Calculated properties

Compound, Symmetry, Case, Method, Remark, Result
ScPd4As2 (001) surface, P4_2/mnm, 10.0 Å film, HSE06 hybrid DFT, -, calculated E_gap 0.00 eV
SrMoGeO5, C2/c, -, DFT-LDA, "doubtful: the moment doesn't fit the electron count, so bands are partly filled on this k-mesh", largest local spin magnetic moment μ_spin 1.217 Bohr magnetons